Computed values

According to DFT-PBEsol, an O adatom on Rh(111) has a distance to the nearest Rh atom (at its lowest site) of 1.98 Å, a height above the clean surface's outermost atom (at its lowest site) of 1.30 Å, a Bader charge (at its lowest site) of -0.73 e, a magnitude of its Hirshfeld spin moment (at its lowest site) of 0.00 μB and an energy in the hcp hollow less that in the fcc hollow of 0.096 eV.